Computed values

Ba2Cu4SnSb3 (space group P-4m2) | DFT-r2SCAN | average QTAIM charge of Ba: 1.26 e | average QTAIM charge of Cu: -0.13 e | average QTAIM charge of Sn: -0.09 e | average QTAIM charge of Sb: -0.63 e
TlScGeCl6 (space group P312) | r2SCAN+rVV10 | average QTAIM charge of Tl: 0.80 e | average QTAIM charge of Sc: 2.01 e | average QTAIM charge of Ge: 1.21 e | average QTAIM charge of Cl: -0.67 e
Hf2ZrTaCo8 (space group R3m) | DFT-r2SCAN | average QTAIM charge of Hf: 1.43 e | average QTAIM charge of Zr: 1.45 e | average QTAIM charge of Ta: 0.83 e | average QTAIM charge of Co: -0.64 e
C5H12Cl2N4OZn (space group P-1) | r2SCAN+rVV10 | average QTAIM charge of Zn: 1.20 e | average QTAIM charge of C: 0.75 e | average QTAIM charge of O: -0.83 e | average QTAIM charge of N: -1.18 e | average QTAIM charge of H: 0.16 e | average QTAIM charge of Cl: -0.69 e
Ba8Ag2Ge (space group Cm) | DFT-r2SCAN | average QTAIM charge of Ba: 0.71 e | average QTAIM charge of Ag: -1.74 e | average QTAIM charge of Ge: -2.20 e
TiMo3As4 (space group Pm) | DFT-r2SCAN | average QTAIM charge of Ti: 1.40 e | average QTAIM charge of Mo: 0.66 e | average QTAIM charge of As: -0.85 e
Nb12Au3Al (space group Pmmm) | DFT-r2SCAN | average QTAIM charge of Nb: 0.46 e | average QTAIM charge of Au: -1.78 e | average QTAIM charge of Al: -0.11 e
V2FeCo2 (space group Cmc21) | DFT-r2SCAN | average QTAIM charge of V: 0.91 e | average QTAIM charge of Fe: -0.53 e | average QTAIM charge of Co: -0.64 e
Na8ZrSi6O18 (space group R-3m) | DFT-r2SCAN | average QTAIM charge of Na: 0.89 e | average QTAIM charge of Zr: 2.77 e | average QTAIM charge of Si: 3.32 e | average QTAIM charge of O: -1.66 e
Rb4Ag3NpBr12 (space group Im-3m) | r2SCAN+U | average QTAIM charge of Rb: 0.90 e | average QTAIM charge of Ag: 0.60 e | average QTAIM charge of Np: 2.09 e | average QTAIM charge of Br: -0.62 e
Ba2Ga3Si (space group Fmmm) | DFT-r2SCAN | average QTAIM charge of Ba: 1.22 e | average QTAIM charge of Ga: -0.51 e | average QTAIM charge of Si: -0.91 e
InHf5S8 (space group C2/m) | DFT-r2SCAN | average QTAIM charge of In: 0.66 e | average QTAIM charge of Hf: 1.96 e | average QTAIM charge of S: -1.31 e